Calculated properties

With PBEsol ΔSCF on r2SCAN+rVV10 geometries, we obtain for a C atom (in CHF2; bonded to H and 2 F, and to O of the surface) of reacted CF2 (turned into CHF2 (with H from the slab, on O)) on 4H-SiC(0001) with each outermost Si capped by one OH (adsorption density 1.02 nm⁻²) (remark: not checked against measurements; an idealized termination; other products may be lower) a C 1s core-level shift with respect to C bound to 2 F atoms in gaseous CF2 of -2.60 eV.
With rev-vdW-DF2, we obtain for the reaction TiCpCl3* → TiCl3* + (Cp)* on Si-terminated C54-TiSi2(111) precovered with 3.7 N(CH3)2 per nm² (slab area 1.36 × 10⁻¹⁴ cm² per cell) (remark: this method missed its lab check on clean surfaces' barriers; the surface itself rearranges; the layer rearranges into a higher form than its reference, and a lower one may exist; a lower path may have been missed; only an estimate, as no saddle converged) an E_a from the adsorbed reactant of 3.33 eV and an E_TS − E(gas-phase reactant) of 2.70 eV.
Calculations on Al/Ru-terminated RuAl(110) with adsorbed Ru(PF3)2 with RPBE//rev-vdW-DF2 (remark: the same calculation in rev-vdW-DF2 missed its lab check; a pose with a barely broken bond is lower; some starts fell apart, so it may be short-lived) yield a reaction energy to form it from solid ruthenium and gaseous HF, PH3 and H2 of -2.93 eV.
With r²SCAN, we obtain for Ru interstitial in a-SrTiO3 (Fermi energy at midgap) (remark: not checked against measurements; a learned potential made the glass) a stable charge state q of 2 e.
Calculations on a free-standing (101) film of 8 cation layers cut from polar orthorhombic (Pca21) Hf0.5Zr0.5O2 (polar axis c, Hf and Zr in alternate planes, with 1 HF taken up on each face per 37 Å² cell) with LDA on r2SCAN+rVV10 geometries (remark: not checked against measurements; includes the effect of the field from its faces' net charge; the bare film is only metastable; it may have no barrier to the lower form; only metastable) yield an E_ads per HF on the clean slab (negative if exothermic) of -2.983 eV.
With ωB97M-V/C-PCM//B3LYP-D4, we obtain for the Si-H bond of Si(SiH3)(OH)2-H, a model cluster for silicon, oxidized by aqueous H2O2 in the presence of F⁻ (3 extra explicit H2O, preassociated etchant at 1 mol/L, multistep oxidation) (remark: this method missed its lab check; probably too high, as this functional overestimates saddles with a long O-O bond) a Gibbs free energy barrier at 25 °C (largest rise from the reactants or any preceding minimum) of 98.7 kJ/mol and a log10 of the Eyring rate constant per bond (s⁻¹) at 25 °C and 1 M preassociated etchant of -4.5.
Calculations on SiCl(CH3)3 + GeH3 → Si(CH3)3 + GeH3Cl (abstraction, gas phase) with ωB97X-D3(BJ) yield an activation entropy ΔS‡ at 298 K and 1 bar for the doublet pathway from isolated reactants of -143.1 J/(mol K) and a zero-point energy correction to the activation enthalpy from separated reactants (doublet pathway) of 7.2 kJ/mol.
Calculations on the gas-phase protolysis MoCp2Cl2 + HI → MoCpCl2I + CpH with PBE0-D3(BJ)//ωB97X-D3(BJ) (remark: the same calculation in ωB97M-V missed its lab check on activation energies) yield a ΔH_TS (T = 298 K, triplet, step 1/2, rel. to separated reactants) of 102.4 kJ/mol.
Calculations on Ga interstitial in a-Ir45Ta55 (initial guess: largest voids, structure relaxed, mean across sites) with r²SCAN (remark: a learned potential made the glass) yield a q_Bader(Ga) at the lowest-barrier saddle point of -0.15 e, a Bader volume of Ga at the saddle point of the lowest-barrier hop of 13.7 Å³, a magnetic moment of Ga at the easiest hop's saddle of 0 Bohr magnetons and a closest-atom distance from Ga at the transition state of the lowest-barrier diffusion hop of 2.40 Å.
With HSE, we obtain for a pair made of carbon incorporated on the oxygen sublattice and carbon incorporated on the oxygen sublattice (CO–CO) in monoclinic ZrO2 (P21/c, No. 14) (charge -1, spin 1/2, on the O site with 4 Zr at a mean 2.21 Å and the O site with 3 Zr at a mean 2.09 Å, about C1 symmetry, nucleus: Zr with 5 O at 2.04 to 2.51 Å and 2 C at 2.14 to 2.18 Å, 2.18 Å from the atom with the most spin) (remark: hardly checked against measurements for such a metal; this charge is never the stable one; much of the isotropic part may be the PAW potential's error; the isotropic part is numerically unsure by about 3 MHz; the orbital term is left out, and may be large; the isotropic part lacks core polarization) an isotropic component of the ⁹¹Zr hyperfine tensor of 9.20 MHz.
Calculations on polar orthorhombic (Pca21) HfO2 with Eu on 18.8% of the cation sites and compensating vacancies on 4.69% of the O sites (fully relaxed, one Hf26Eu6O61 special quasirandom structure (SQS), single-domain, x_1 along the long axis and x_3 along P, with P referenced to fluorite) with HSE (remark: not checked against measurements; the polar phase is strongly distorted; a more distorted form of the stress-free polar phase is lower) yield an e31 of 0.53 C/m2, an e32 of -0.25 C/m2, an e15 of 0.36 C/m2 and an e24 of 0.64 C/m2.
With r²SCAN, we obtain for a Zn atom (neighbours O at 1.99, 2.05, 2.06 and 2.07 Å; H at 1.82 Å; nearest metal Zn at 2.89 Å; 1.82 Å from the defect) at interstitial H (charge -1; as H on metal; nearest metals Zn at 1.8 Å, In at 2.0 Å, Zn at 2.8 Å, Zn at 3.0 Å and In at 3.0 Å) in a-In-Zn-O (cation ratio In:Zn = 1:2) (remark: such values missed their lab check; a learned potential made the glass; usually not the lowest form at this charge) a ⁶⁷Zn NQCC (C_Q) of 11.1 MHz and a η (EFG) of 0.74.
With HISS, we obtain for C on O's site next to interstitial H in bixbyite In2O3 (Ia-3) (net spin 1 μB at charge +2 and 0 μB at charge +1) (remark: it has rearranged away from the named sites; one charge is never the lowest (negative U); the host also self-traps holes; such values missed their lab check) a vertical emission energy for radiative hole capture at charge state +1 of 1.55 eV.
With ωB97M-V/SMD//B3LYP-D4, we obtain for Si-Si bond cleavage in SiH(SiH3)2-SiH3 (a cluster model of silicon) by HF2⁻ in aqueous solution (2 extra explicit H2O, [etchant] = 1 M, associative pathway) (remark: this method missed its lab check) a ΔG of the product complex vs. separated reactants (25 °C) of -60.1 kJ/mol.
With GGA-PBEsol, we obtain for the band of the rock of CH3 bonded to C (mixed with the skeletal bend at N bonded to two C and Hf; skeletal bend at Hf bonded to two Ge and three N; the 3rd highest in wavenumber of 3 such; one mode per cell) at the reacting site after the step Hf(NEtMe)4 → Hf(NEtMe)3* + NEtMe* on Ge(100)-p(2×2) (clean, buckled dimers) (computational cell 1.3 nm² in area) (remark: another conformer than in r2SCAN+rVV10; the product may have lower forms) a wave number (harmonic) of 389 1/cm.
With GGA-PBEsol, we obtain for hafnium incorporated on the gallium sublattice (HfGa) in zinc-blende GaSb (q = +1) (remark: the host's gap nearly or wholly closes in this functional) an onsite force constant Φ_ii of the hafnium atom along any direction of 10.9 eV/Å².